At the DD-PBE0 on HSE06 geometries level, a vacancy of Zn in wurtzite ZnO (space group P63mc) (charge -1, spin 1/2, about Cs symmetry, nucleus: Zn with 4 O at 1.89 to 2.02 Å, 5.18 Å from the atom with the most spin, mean of 2 alike) shows a quadrupole coupling constant of ⁶⁷Zn of -17.2 MHz and a Voronoi spin population of the atom of 0.001 electrons. According to r2SCAN+rVV10, t-ZrO2:Ga (P42/nmc) with 12.5% Ga on the cation sublattice and 3.12% charge-compensating V_O on the O sublattice (stress-free, Zr28Ga4O62 SQS supercell, one configuration) (remark: this method missed its lab check; the polar phase is strongly distorted; the tetragonal cell is distorted, and is tetragonal only on average) has a ΔE vs. Pca2_1 of -38.5 meV per formula unit. According to LAK with a full core hole on r2SCAN geometries, an O atom (neighbours Zn at 1.89 Å (which has 4 O), Zn at 2.03 Å (4 O), Zn at 2.04 Å (3 O), In at 2.45 Å (6 O); 2.59 Å from the defect) at an O vacancy (charge 0; the missing O was bonded to 1 In and 3 Zn; nearest metals Zn at 1.6 Å, Zn at 1.8 Å, In at 1.9 Å, Zn at 2.5 Å and Ga at 3.3 Å) in am-InGaZnO4 (broadening = 1 eV, energy calibrated to expt. ZnO peak) (remark: such values missed their lab check; a learned potential made the glass) has an oxygen K-edge XAS onset (0.25 Mb cross-section threshold) of 531.29 eV, a centre of gravity of the oxygen K-edge X-ray absorption spectrum over 528–548 eV of 538.32 eV, an energy of the 1st of 2 peaks in the oxygen K-edge X-ray absorption spectrum of 533.0 eV and an O K-edge absorption peak energy (2nd of 2 peaks) of 537.1 eV. At the HSE06 on r2SCAN geometries level, a Ga atom (neighbours O at 1.88, 1.88, 1.93 and 1.97 Å; H at 1.69 Å; nearest metal Ga at 2.79 Å; 1.69 Å from the defect) at interstitial H (charge -1; as H on metal; nearest metals Ga at 1.7 Å, Ga at 1.8 Å, Ga at 2.3 Å, Ga at 2.8 Å and In at 3.3 Å) in amorphous In-Ga oxide (In:Ga = 1:5) (remark: such values missed their lab check; a learned potential made the glass; usually not the lowest form at this charge) shows a gallium-71 quadrupolar coupling C_Q of 17.1 MHz and a η (EFG) of 0.30. At the r²SCAN level, the Σ11 (554)/(-1-18)[1-10] asymmetric tilt grain boundary in bcc Nb (remark: not checked against measurements) shows a separation energy per unit area with respect to the crystal's relaxed free surfaces of 3.83 J/m2 and a single-crystal cleavage work parallel to the boundary planes of 5.07 J/m2. According to HSE, Cr on Si's site in beta-Si3N4 (space group P63/m) (charge +1, spin 1/2, about Cs symmetry, nucleus: Si with 4 N at 1.72 to 1.77 Å, 3.06 Å from the atom with the most spin) has a Voronoi spin population of the atom of 0.003 electrons, a s-orbital spin population in the atom's PAW sphere of 0.001 electrons and a p contribution to the site's PAW-sphere spin magnetisation of 0.003 electrons. According to DD-PBE0 on HSE06 geometries, Zn_Ga in hexagonal GaN (charge 0, spin 1/2, about Cs symmetry, nucleus: Ga with 4 N at 1.93 to 1.96 Å, 5.0 Å from the atom with the most spin, mean of 2 alike) (remark: the isotropic part lacks core polarization) has a ⁶⁹Ga isotropic hyperfine coupling of -24.0 MHz and a dipolar hyperfine coupling T(⁶⁹Ga) (A∥ = A_iso + 2T) of 3.23 MHz. At the scalar-relativistic r2SCAN level, an isolated pair of neutral Mn and Au atoms (lowest electronic state found, relative to the separate atoms) (remark: not checked against measurements) shows an energy relative to the separated atoms at R = 2.2 Å of -2.390 eV. According to ωB97M-V/SMD//B3LYP-D4, the first transition state in the aqueous cleavage of the Si-O bond of Si(OH)2F-OSi(OH)3 (a cluster model of SiO2) by HO2⁻ (keeping its O-O bond) (3 further explicit waters, etchant at 1 mol/L, associative path; at this point: Si-O forms) has a Si–O(leaving group) Wiberg bond index of 0.70, an IAO net charge q(Si) of the central atom of 1.95 e, an IAO partial charge of the leaving oxygen atom of -1.02 e and a bond order (Wiberg) of the nascent Si–O bond of 0.21. At the r2SCAN+rVV10 level, rock salt AlN with Er on 25% of the cation sites (stress-free, one quasi-random Al36Er12N48 cell) shows an effective coordination number around Al of 5.2, a d_mean(Al), bond length of 2.044 Å, an effective coordination number around Er of 5.8, a d_mean(Er), bond length of 2.285 Å, an effective coordination number around N of 5.0 and a d_mean(N), bond length of 2.080 Å. At the r²SCAN level, In on Ru's site at the I1 stacking fault on (0001) in Ru (space group P63/mmc) (remark: this method missed its lab check; the reference site may not be converged) shows a Δγ per 1% of sites (dilute random solution estimate) of -23.4 mJ/m². At the r²SCAN level, interstitial Hf in monoclinic HfO2 (space group P21/c) (charge +4, atom: Hf with 7 O at 1.96 to 2.36 Å and 1 Hf at 2.67 Å, bonded to the defect's own Hf) shows a ground-state Bader charge of Hf of 2.54 e and a shift in the QTAIM atomic charge of Hf from its value in the defect-free crystal of -0.11 e. According to LDA, Y,Sc-codoped m-Hf0.5Zr0.5O2 (P21/c), 6.25% Y and 6.25% Sc per cation site, compensating V_O on 3.12% of O sites (stress-free, Hf14Zr14Y2Sc2O62 SQS supercell, one configuration) (remark: not checked against measurements) has a shortest cell edge in the pseudocubic setting of 5.116 Å, a pseudocubic lattice parameter bpc, with apc ≤ bpc ≤ cpc of 5.146 Å and a longest edge of the pseudocubic cell of 5.264 Å. At the HSE level, the Ge_Si-V_O associate in alpha-quartz SiO2 (charge +1, spin 1/2, about C1 symmetry, nucleus: O with 1 Si at 1.61 Å and 1 Ge at 1.75 Å, 1.75 Å from the atom with the most spin, the 2nd highest in isotropic coupling's size of 3 such) (remark: this charge is never the stable one) shows a principal component of A(¹⁷O) with the smallest absolute value of -71.0 MHz, a ¹⁷O principal hyperfine coupling constant (middle by magnitude) of -71.3 MHz, an oxygen-17 hyperfine interaction tensor eigenvalue farthest from zero of -106 MHz and a core contribution to the ¹⁷O Fermi contact term of 7.77 MHz. At the ωB97X-D3(BJ) level, gaseous CBr3⁻ (singlet, anion of: tribromomethyl radical) shows a vibrational wavenumber in the harmonic approximation (mode 1 out of 6, lowest first) of 141 cm-1, a vibrational wavenumber in the harmonic approximation (mode 2 out of 6, lowest first) of 141 cm-1, a vibrational wavenumber in the harmonic approximation (mode 3 out of 6, lowest first) of 192 cm-1, a vibrational wavenumber in the harmonic approximation (mode 4 out of 6, lowest first) of 493 cm-1, a vibrational wavenumber in the harmonic approximation (mode 5 out of 6, lowest first) of 516 cm-1 and a vibrational wavenumber in the harmonic approximation (mode 6 out of 6, lowest first) of 516 cm-1. At the r2SCAN+rVV10 level, the reaction O-H* + Ru(acac)3 → O-Ru(acac)2* + Hacac (Ru(acac)3 = tris(acetylacetonato)ruthenium) on amorphous MoO3 slab with a surface OH density of 4.1 per nm², modeling the native oxide on molybdenum (in-plane cell area 1.46 nm²) (remark: not checked against measurements; one patch of a glass that a learned potential made) shows an E(separated products) − E(separated reactants) of -1.08 eV. According to r2SCAN-D4//ωB97X-D3(BJ), the gas-phase dissociative electron attachment e⁻ + GeH3Ph → GeH3⁻ + Ph (remark: not checked against measurements) has a thermochemical threshold at 0 K of 1.86 eV. According to B2GP-PLYP-D3(BJ)//ωB97X-D3(BJ), gaseous WSCl (name: chlorosulfidotungsten) (remark: the doublet is spin-contaminated, so the true gap may differ much) has an Eel(doublet) − Eel(quartet) of 0.43 eV. At the r²SCAN level, the 90° Shockley partial in AlP (space group F-43m) (Burgers vector 1/6⟨112⟩, line along ⟨110⟩, glide plane (111), core structure: glide set, with the single-period reconstruction, dipole array with cores 19 Å apart) (remark: not checked against measurements) shows a minimum Voronoi atomic volume deviation from the bulk value in the P dislocation core of -6.5 % and a most positive relative deviation of an atom's Voronoi cell volume from its bulk value at the P core of 5.1 %. According to GGA-PBEsol, P on the Si site at the (110) twin boundary in MnP-type NiSi (0.68 nm² per solute atom) (remark: not checked against measurements) has a min E_seg vs. substitutional solute in bulk NiSi (E_seg < 0: segregation favored) of -0.07 eV. According to r2SCAN+rVV10, aniline adsorbed on amorphous Al2O3 with 7.2 OH per nm² (non-dissociative adsorption, θ = 0.90 nm⁻²) (remark: not checked against measurements; one small patch, and a learned potential made the glass; the surface is metastable, as it has a lower form) has a ΔE_ads (negative means binding) of -1.44 eV. At the r2SCAN on r2SCAN+rVV10 geometries level, a C atom (bonded to H, C and N; 4.3 Å above the adsorbate-free surface's top heavy atom) of intact adsorbed imidazole on bare Cu(111) (coverage 1.14 per nm²) (remark: the hole is probably overscreened in this small cell; a charge-transfer final state, so the main line may lie higher) shows a final-state Bader charge of C, including the core-hole charge of -0.80 e and an adsorbate Bader electron gain in the core-hole state (overstates charge transfer) of 0.70. At the CCSD(T)//ωB97X-D3(BJ) level, the gas-phase EI fragmentation pathway PdF4 + e⁻ → PdF3 + F⁺ + 2e⁻ (remark: not checked against measurements) shows a thermochemical threshold at 0 K of 18.78 eV. At the r2SCAN+rVV10//rev-vdW-DF2 level, an adlayer of atomic H on Co/Si-terminated CoSi(100) (1.17 nm² cell) (remark: not checked against measurements; the surface itself rearranges; the slab's lower magnetic state isn't used) shows an adlayer formation energy per adsorbate at 23.9/nm², with gas-phase H2 as the reference state of -0.08 eV.